At the HSE06 level, Cs2CdO2 (space group Ibam) shows a computed least direct gap of 2.90 eV, a density of 5.60 g/cm³ and an energy above competing phases of 15 meV/atom. According to HSE06, NaAuTe (space group Pnma) has a computed least direct gap of 1.75 eV and a computed band gap with spin-orbit coupling of 1.57 eV. According to PBE, ScAgZnAsP (space group P3m1) has a computed least direct gap of 0.57 eV. At the HSE06 level, Cs6Te2ClF (space group Fm-3m) shows a computed least direct gap of 2.70 eV. According to HSE06, NaCdVO4 (space group Cmcm) has a computed least direct gap of 4.70 eV. According to HSE06, lithium hexafluoroantimonate (space group R-3) has a computed least direct gap of 7.80 eV. According to HSE06, GaGeSe (space group P-3m1) has a computed least direct gap of 0.99 eV. According to r²SCAN, CaZn(SCN)4 (space group P1) has a computed least direct gap of 3.59 eV.